DFT results

According to harmonic transition-state theory on rev-vdW-DF2, the Rh(cod)(Cp)* + O* → Rh(cyclo-CH2CH2CHCHCH2CHCHCH)(Cp)* + OH* step on Rh(100) (cod: 1,5-cyclooctadiene) (remark: this method missed its lab check on barriers; a lower path, on which other bonds change too, may exist) has a log10 of the forward reaction rate per site in s⁻¹ at unit coverages and 200 °C of -2.3, a log10 of the forward reaction rate per site in s⁻¹ at unit coverages and 300 °C of 0.3 and a log10 of the forward reaction rate per site in s⁻¹ at unit coverages and 400 °C of 2.2.